Computed values

Within r2SCAN+rVV10, P213 PtAl(111) on Pnma Tl2BeF4(100) (remark: this method failed a lab check: work of separation) is found to have a work of separation of 1.00 J m⁻².
P63mc CdSe(10-10) on P-3m1 Mg3Sb2(10-11) was studied in r2SCAN+rVV10, where its work of separation equals 0.57 J m⁻², its shortest nearest-neighbour distance across the interface equals 2.55 Å and its interface dipole (ID) equals 1.23 eV.
Within r2SCAN+rVV10, the Sr(111)–V2C(111) interface is found to have a work of separation of 1.83 J m⁻², a work of adhesion (capped at twice the metal surface energy) of 0.86 J m⁻², a wetting angle of 0 degrees and a separation between the metal and substrate slabs of 1.63 Å.
Within r2SCAN+rVV10, bilayer Ta3SiTe6 (remark: this method failed a lab check: work of separation) is found to have a work of separation of 0.365 J m⁻².
Cu2O(110)/ZnAl2S4(110) was studied in r2SCAN+rVV10, where its work of separation equals 1.13 J m⁻², its shortest nearest-neighbour distance across the interface equals 1.81 Å and its interface dipole (ID) equals -0.89 eV.
Cu(100)/PdSe2(001) was studied in r2SCAN+rVV10 (remark: this method failed a lab check: work of separation), where its work of separation equals 1.49 J m⁻².
Zn(0001) on MoN(10−11) (δ-MoN structure) was studied in r2SCAN+rVV10, where its work of separation equals 2.07 J m⁻², its work of adhesion (capped at twice the metal surface energy) equals 1.15 J m⁻², its wetting angle equals 0 degrees and its separation between the metal and substrate slabs equals 2.06 Å.
the Au(001)–Ni2Si(100) interface was studied in r2SCAN+rVV10, where its work of separation equals 2.66 J m⁻², its work of adhesion (capped at twice the metal surface energy) equals 2.66 J m⁻² and its separation between the metal and substrate slabs equals 1.74 Å.
Fm-3m SrO(100) on I-42d CaGeN2(100) was studied in r2SCAN+rVV10, where its work of separation equals 1.11 J m⁻², its shortest nearest-neighbour distance across the interface equals 1.85 Å and its interface dipole (ID) equals -2.65 eV.
Within r2SCAN+rVV10, LiZnP(110)/InSb(110) is found to have a work of separation of 0.50 J m⁻², a shortest nearest-neighbour distance across the interface of 2.60 Å and an interface dipole (ID) of -0.61 eV.
Within r2SCAN+rVV10, HgCdO2(11-1)/MgF2(100) is found to have a work of separation of 0.52 J m⁻², a shortest nearest-neighbour distance across the interface of 2.07 Å and an interface dipole (ID) of -1.22 eV.
Within r2SCAN+rVV10, the Cr(110)–SrMoO4(001) interface (remark: this method failed a lab check: a work of adhesion's change between two substrates) is found to have a work of separation of 1.50 J m⁻², a work of adhesion (capped at twice the metal surface energy) of 1.50 J m⁻² and a wetting angle of 121 degrees.